DFT results

## CaIrSi3 (I4mm), arsenic incorporated on the silicon sublattice (5-fold site), 1 in 15
PBE results
density of electronic states g(E) within roughly 0.4 eV on either side of the Fermi level: 0.346 states/eV per atom

## 4H-ZnS, (11-20) surface, 3.8 Å film
PBE results
surface energy γ: 0.30 J m⁻²

## zinc-blende Sn0.5Ge0.5, antimony incorporated on the tin sublattice, 1 in 16
PBEsol results
density of electronic states g(E) within roughly 0.4 eV on either side of the Fermi level: 0.137 states/eV per atom

## TiMo (Cmmm), (010) surface, 11.7 Å film
PBE+D2 results
workfunction: 4.58 eV

## Al2NP (P3m1), germanium incorporated on the phosphorus sublattice, 1 in 9
PBEsol+D3(BJ) results
remark: doubtful
total magnetic moment per cell: 0.015 μB
max. atomic spin moment ms: 0.001 μB

## Hf3Si3P8 (Imm2)
LDA results
density of electronic states g(E) within roughly 0.4 eV on either side of the Fermi level: 0.343 states/eV per atom

## WMoSe4 (P-6m2), Sb substituting for W, under +2.4% of biaxial strain in the (0001) plane, 1 in 4
PBE results
remark: doubtful: it includes the strain energy of another functional's geometry
substitution energy: 4.66 eV

## In4AlP3Sb2 (Cm), (010) surface, 8.5 Å film
PBEsol results
calculated band gap: 1.07 eV

## SrPd2Ge2 (I4/mmm), silicon incorporated on the germanium sublattice, 1 in 10
r2SCAN results
a-axis lattice constant: 4.387 Å
length of lattice vector c: 10.27 Å
⟨d⟩ from the doped site to its 5 NNs: 2.463 Å
change in average atomic volume: -0.721 %

## Ga2SeS (R3m), sheet, 2 layers
LDA results
remark: doubtful
ionization potential: 6.13 eV

## ordered Zr0.5Ti0.5Si (P21/m), (100) surface, 10.3 Å film
LDA results
remark: doubtful: it includes the strain energy of another functional's geometry
surface energy γ: 2.13 J m⁻²

## ordered Ge0.25Si0.75 (Imm2)
HSE06@PBE results
calculated smallest valence-to-conduction band gap at the same k-point: 1.133 eV